Computed values

crystal  symmetry  case  theory  remark  result  measured
hexagonal MnPdGe  P6̄2m, hexagonal  (101̄0) facet, film thickness 10.2 Å  PBEsol  -  computed band gap 0.0 eV  -
rhombohedral Al4C3  R-3m  (11-20) surface, 8.3 Å film  PBE+D3(BJ)  doubtful: it includes the strain energy of another functional's geometry  surface energy 2.3 J/m2  -
BiSbSTe₂  -  Bi-site Pb in a sheet, 1 out of 4  PBEsol  doubtful: the moment doesn't fit the electron count, so bands are partly filled on this k-mesh  net spin moment of the cell 0.535 μB; largest spin moment on one atom 0.090 μB  -
VPtSi  F-43m  -  PBEsol  -  net magnetic moment 0.3 μB/atom  -
monoclinic CdZnW₂O₈  P2, monoclinic  -  PBEsol  -  shear modulus (Hill average) 42.15 GPa; Young's modulus (Hill average) 114.8 GPa  -
monoclinic Ta₃V₃AsP₅  Cm, monoclinic  -  MACE-MPA-0 (machine-learned potential)  -  volume 15 Å³/atom  -
trigonal Ge₃SSeTe  P3m1, trigonal  (112̄0) facet, film thickness 9.9 Å  LDA  -  ionization energy 4.9 eV  -
monoclinic ordered Sn₀.₆Si₀.₄  Cm, monoclinic  -  LDA  -  computed gap between filled and empty levels 0.021 eV  -
Cd2HgSeTe2  Imm2  (010) surface, 9.2 Å film  LDA  doubtful: it includes the strain energy of another functional's geometry  surface energy 0.4 J/m2  -
Si5P6O25  R-3  neutral O vacancy (site 3 of 5), 36-atom cell, from the pure elements  MACE-MPA-0+D3(BJ) (machine-learned potential)  -  formation energy 5.7 eV  -
trigonal PbSiC₂  P3m1, trigonal  -  PBE  -  volume 14 Å³/atom  -
NaYAgIn  P4mm  -  PET-OMat-S (machine-learned potential)  -  lowest optical phonon at the zone centre (negative if imaginary) 72.39 cm⁻¹  -
cubic Sr₂TiSnO₆  Fm3̄m, cubic  -  LDA  -  highest zone-centre vibration of the computed cell 849.9 cm⁻¹  -
rhombohedral ordered Al₀.₅In₀.₅N  R3m, rhombohedral  (112̄0) facet, film thickness 9.9 Å  PBE  -  computed band gap 0.9 eV  Al0.5In0.5N (alloy, wurtzite, P63mc): optical gap 2.56 eV (film, sputtered on sapphire, degenerate n-type 10^20-10^21 cm-3, Burstein-Moss shifted)
Nb2InC MAX phase  P63/mmc  -  r²SCAN  -  density of states within about 0.4 eV of the Fermi level 0.426 states/eV per atom  -
triclinic AuSn₂Sb₂  P1̄, triclinic  neutral Au self-interstitial, vs. pure elements, 30 atoms/cell  WC  doubtful: it includes the strain energy of another functional's geometry  formation energy 1.2 eV  -
Ge2Sb4Se3Te5  -  sheet  SCAN  doubtful  ionization energy 5.8 eV  -
monoclinic ordered WSe₀.₇₅Te₁.₂₅  Pm, monoclinic  Te-site Sb (site 4 of 5), 20% Sb substitution  LDA  -  density of states within about 0.4 eV of the Fermi level 0.391 states/eV per atom  -
monoclinic ordered Ge₀.₅Si₂.₅N₄  Pm, monoclinic  neutral Ar at an interstitial site, vs. pure elements, 28 atoms/cell  PBEsol  -  formation energy 2.8 eV  -
ScInO3  R-3  -  MACE-MPA-0+D3(BJ) (machine-learned potential)  -  elastic constant C44 73.24 GPa; Poisson's ratio (Hill average) 0.313; longitudinal speed of sound in a polycrystal 6.881 km/s; transverse speed of sound in a polycrystal 3.587 km/s; elastic Debye temperature 516.3 K  -
LiF  -  (110) facet, film thickness 4.3 Å  PBEsol  -  ionization energy 6.9 eV  LiF (Fm-3m): ionisation energy 12 eV (photoemission threshold, Eg + Ea)
hexagonal Sr₆GaN₅  P6₃/mcm, hexagonal  N-site C (3-fold site), 1 out of 10  AM05  -  computed gap between filled and empty levels 0.177 eV  -
NiAs-type VP  -  (101̄0) facet, film thickness 5.3 Å  PBEsol  -  surface energy 1.9 J/m2  -
Bi3SbSe6  -  sheet  PBE  doubtful  ionization energy 5.7 eV  -
monoclinic NiCu₂  C2/m, monoclinic  (100) facet, film thickness 11.4 Å  PBE  -  surface energy 1.9 J/m2  -
cubic AlP  -  neutral Al vacancy, 54-site supercell  PBEsol  doubtful: the moment doesn't fit the electron count, so bands are partly filled on this k-mesh  computed widest gap near the Fermi level 1.035 eV; computed gap between filled and empty levels 0.000 eV  undoped AlP (F-43m): band gap 2.45 eV (300 K)
AlGaIn2O6  R3  -  PBE  -  volume 11 Å³/atom  -
InGaAlP3  P3m1  (11-20) surface, 5.9 Å film  HSE06@PBE  -  computed smallest direct gap 1.389 eV  -
trigonal ordered Mg₀.₅Zn₀.₅O  P3m1, trigonal  (112̄0) facet, film thickness 9.9 Å  rigid-ion Morse (force field)  -  surface energy 1.3 J/m2  -
InSb  -  (110) thin film, ~9 Å thick  PBEsol  -  electron affinity 3.9 eV  -
monoclinic Sc₆AlIn₃N₁₀  Pm, monoclinic  -  PBE  -  hole mass (harmonic mean over directions) 0.627 m_e  -
tetragonal TaNbP₂O₁₀  P4mm, tetragonal  -  PBE  -  volume 12 Å³/atom  -